Cl-covered GaAs(110) at a coverage of 3.0 Cl atoms/nm², starting from the clean surface, removal of one surface atom as AsCl3(g), 1.35 nm^2 surface supercell by RPBE//r²SCAN+rVV10 (remark: not checked against measurements; a rebuilt layer, which a real surface needn't reach; an upper bound) → removal energy (at the easiest site found, with any ligands taken from the surface) 3.31 eV
NaCl-type Ga$_{0.75}$Sc$_{0.25}$N with Al substituting 33.3% of the cations, 0 GPa, Ga$_{20}$Al$_{16}$Sc$_{12}$N$_{48}$ quasirandom supercell, single configuration by DFT-r2SCAN (remark: the same calculation in r2SCAN+rVV10 missed its lab check) → energy relative to the wurtzite phase 402.0 meV per formula unit
Si$_{3}$Ge:Al (P-4m2, [Al] = 1.9×10²⁰ cm⁻³, 1.56% of Ge sites), periodically doped ordered alloy, neutral impurities, r2SCAN cell parameters from before doping, excluding SOC by TASK on r²SCAN geometries (remark: not checked against measurements) → shift of the valence band edge on doping (aligned at the host's cores) 0.045 eV, spectral weight kept by the valence band edge 94 %, share of the valence band edge on Al 1.1 %, shift of the conduction band edge on doping (aligned at the host's cores) 0.021 eV, spectral weight kept by the conduction band edge 99 %, share of the conduction band edge on Al 0.3 %
cobalt monosilicide (P2$_{1}$3), C bound to the Co vacancy, C neighbouring 2 Co and 4 Si, vacancy creation included, C dissolved from diamond, Co removed to its elemental phase by PBEsol on rescaled r²SCAN geometries (remark: not checked against measurements) → solution energy (without zero-point energy) 5.05 eV
the reaction HCOOH* → HCOO* + H* on Mo(110) precovered with 7.1 F per nm², 1.12 nm² cell by optB88-vdW//rev-vdW-DF2 (remark: the same calculation in rev-vdW-DF2 missed its lab check on clean surfaces' barriers; the layer rearranges into a higher form than its reference, and a lower one may exist; any barrier to entering the layer is left out; further bonds break past the saddle) → energy of the transition state relative to the gas-phase reactant -0.55 eV
amorphous Al2O3 with 7.2 OH per nm², reaction O-H* + MoCl5 → O-MoCl4* + HCl at a full inhibitor layer of acetylacetone (enol) (bound by Hacac + OH* → C5H7O2* + H2O; 3.6 per nm²), less one molecule per cell,, 1.11 nm² cell by optB88-vdW//r²SCAN+rVV10 (remark: not checked against measurements; one patch of a glass that a learned potential made; the slab has a lower form; the top may be a constrained point on the way into the layer) → transition-state energy (relative to the separated reactants) -0.47 eV, shift of the transition-state energy by the inhibitor (inhibited less uninhibited surface, each at its best site) 0.76 eV
dissociative electron capture by gaseous BOF$_{2}$ to give BOF⁻ and atomic fluorine by CCSD(T)//ωB97X-D3(BJ) (remark: not checked against measurements) → thermochemical threshold energy at 0 K 3.21 eV
tetragonal (P42/nmc) ZrO2 with Ca on 3.12% of the cation sites and compensating vacancies on 1.56% of the O sites, clamped to the polar phase's (111) plane at +2% biaxial strain, in its own lowest orientation, one quasi-random Zr31CaO63 cell by r²SCAN+rVV10 (remark: the tetragonal cell is distorted, and is tetragonal only on average) → mean Bader charge of Ca 1.59 e, mean Bader charge of Zr 2.69 e, mean Bader charge of O -1.35 e
ZnEt2 adsorbed on bare amorphous InGaZnO4, not dissociated, surface concentration 0.86E14 cm-2 by r²SCAN+rVV10 (remark: not checked against measurements; one small patch, and a learned potential made the glass; at best metastable, as a reacted form is lower in r2SCAN+rVV10) → adsorption energy (negative if bound) -1.75 eV
Zr3Pd4 (R-3), r2SCAN structure by LAK + Boltzmann transport with a constant mean free path (remark: the same calculation in r2SCAN missed its lab check) → apparent carrier density from the size of the mean Hall coefficient at 295 K 1.47 ×10²² cm⁻³, Hall mobility at 295 K per nm of mean free path 2.00 cm²/(V s)
rhodium metal (Fm-3m), Ir diffusing by the vacancy mechanism, on the Rh sublattice, in a pair with one Rh vacancy by PBEsol on r²SCAN geometries (remark: the same calculation in r2SCAN missed its lab check on differences between solutes) → activation energy of diffusion with equilibrium vacancies 4.61 eV, activation energy of diffusion at a fixed vacancy concentration 2.44 eV
gaseous Ge(OH)(dmamp), name: (1-dimethylamino-2-methyl-2-propoxo)(hydroxo)germanium by binary-encounter-Bethe (BEB) theory on Hartree-Fock orbitals with an ωB97M-V threshold (remark: not checked against measurements) → total electron-impact ionization cross section at 70 eV 23.4 Å², total electron-impact ionization cross section at 100 eV 23.1 Å², total electron-impact ionization cross section at 200 eV 18.7 Å², total electron-impact ionization cross section at 500 eV 11.1 Å², total electron-impact ionization cross section at 1000 eV 6.76 Å²
zinc blende Si$_{0.5}$Ge$_{0.5}$, P$_{Si}$-H$_{i}$ complex, chemically ordered alloy, defect charge 0, point group C_3v by PBEsol at r²SCAN's lattice (remark: may depend on the cell's size and k-points) → bond length P-H (at the defect) 1.534 Å
the gas-phase dissociative ionization e⁻ + Si(NH2) → Si + NH2⁺ + 2 e⁻ by PBE0-D3(BJ)//ωB97X-D3(BJ) (remark: not checked against measurements) → thermochemical threshold energy at 0 K 15.44 eV
the aqueous reaction CH3C(O)OOH + Si(OH)(AsH2)(SiH3)2 → CH3COOH + Si(OH)(AsH2)(SiH3)(OSiH3), undissociated molecules at 1 mol/L in pure water, no explicit solvent by ωB97M-V/C-PCM//B3LYP-D4 (remark: checked against only a few measurements) → Gibbs energy of reaction at 25 °C -526.5 kJ/mol
Se vacancy with added 2 H near the interface of amorphous HfO2 on monolayer WSe2, 1.6 Å inside the WSe$_{2}$ monolayer, measured from interface 1 by HSE06+D3(BJ) (remark: one site in one model) → net spin moment (charge state +2) 0.00 μB
amorphous Hf0.5Zr0.5O2 on amorphous SiO2, Hf atom (bonded to 6 O at 1.95 to 2.18 Å; 0.2 Å into the amorphous Hf0.5Zr0.5O2 from the interface) in a stack by PBEsol ΔSCF on HSE06 geometries (remark: atoms' shifts narrowly missed their lab check; one small model of the interface; the frozen core made Hf's shifts 21% too large in test molecules) → core-level Hf 4f binding-energy shift (relative to the mean line inside the amorphous Hf0.5Zr0.5O2) -0.09 eV, initial-state part of the Hf 4f shift (relative to the mean line inside the amorphous Hf0.5Zr0.5O2) -0.41 eV, final-state (screening) part of the Hf 4f shift (relative to the mean line inside the amorphous Hf0.5Zr0.5O2) 0.32 eV
3C-SiC:As (F-43m, [As] = 3.0×10²¹ cm⁻³, 6.25% of C sites), periodic neutral impurities, r2SCAN lattice of the undoped host, spin-orbit coupling neglected by LAK on r²SCAN geometries (remark: not checked against measurements) → band velocity relative to the undoped band's (corrected for the array's band folding, at the Fermi surface) 1.05, spectral weight kept by the unfolded band (at the Fermi surface) 76 %, share of the band on As (at the Fermi surface) 5.1 %, share of the band on the replaced atom before doping (at the Fermi surface) 1.4 %
electron-induced dipolar dissociation of gaseous CrO$_{2}$Cl$_{2}$ into O⁻ and CrOCl$_{2}$⁺ by CCSD(T)//ωB97X-D3(BJ) (remark: not checked against measurements; some of this molecule's thresholds have a large triples correction; spin-contaminated) → thermochemical threshold energy at 0 K 13.46 eV
P_S–V_S complex with both defects in the same S plane of free-standing monolayer 2H-WS$_{2}$ by rev-vdW-DF2 (remark: not checked against measurements) → binding energy (positive if they attract) (between neutral defects) 0.13 eV
the aqueous cleavage of the Si-O bond of Si(OSiH3)(OH)2-OSiH3 (a cluster model of SiO2) by NH2OH (by its O), 3 further explicit waters, etchant at 1 mol/L, associative path by ωB97M-V/SMD//B3LYP-D4 (remark: this method missed its lab check) → gas-phase electronic part of the Gibbs energy barrier at 25 °C 46.5 kJ/mol, continuum solvation part of the Gibbs energy barrier at 25 °C -22.8 kJ/mol, zero-point part of the Gibbs energy barrier at 25 °C 9.7 kJ/mol, thermal enthalpy part of the Gibbs energy barrier at 25 °C -3.2 kJ/mol, entropic (-TΔS) part of the Gibbs energy barrier at 25 °C 62.4 kJ/mol
CuAl (C2/m), off-center Cl on Cu's site, the 4i Cu site whose nearest neighbor is Al at 2.38 Å, cell with β = 125° by DFT-r2SCAN (remark: a host atom left its site as it relaxed) → relaxation volume (240-site supercell) 13.8 Å³, distance from the defect atom to the nearest Al atom 2.27 Å, displacement of the Cl defect atom from the center of its site 1.44 Å
a-Si:H with 10 at.% H (H$_{12}$Si$_{108}$ model), one HCl molecule by transition-state theory on r²SCAN on r²SCAN+rVV10 geometries (remark: not checked against measurements; a learned potential made the glass; for the intact gas, which may also react with the glass; may be too low, as a cell with no path isn't counted; uncertain by an order of magnitude or more; a real film may be far more permeable) → log10 of the permeability in mol/(m s Pa) (dilute gas, 25 °C, median over 2 cells) -61.4, log10 of the permeability in mol/(m s Pa) (dilute gas, 200 °C, median over 2 cells) -44.5, log10 of the permeability in mol/(m s Pa) (dilute gas, 400 °C, median over 2 cells) -35.9
first reaction intermediate formed when the HF$_{2}$⁻ ion cleaves the Si-O bond of SiF$_{3}$-OSi(OH)F$_{2}$ (a model cluster for SiO$_{2}$) in aqueous solution, 3 further explicit waters, etchant at 1 mol/L, associative path; at this point: adduct by ωB97M-V/SMD//B3LYP-D4 → Si-O Wiberg bond order (bond to the leaving group) 0.65, intrinsic atomic orbital charge on the central Si 2.06 e, intrinsic atomic orbital charge on the leaving O -1.03 e